Computed values

[PBEsol with the coupling to phonons] YZr2N3 (P4/nmm, No. 129): γ = 6.09 mJ/(mol K²)